rutile SnO2 (P4_2/mnm), C_O center, charge +3, spin 1/2, about C1 symmetry, nucleus: Sn with 5 O at 2.00 to 2.04 Å, 2.81 Å from the atom with the most spin
functional: r2SCAN on HSE06 geometries
remark: this charge is never the stable one; a lower, rearranged state exists; the isotropic part lacks core polarization
isotropic ¹¹⁹Sn hyperfine coupling constant A_iso: -466 MHz
anisotropic ¹¹⁹Sn hyperfine coupling constant b (A∥ = a + 2b): -36.1 MHz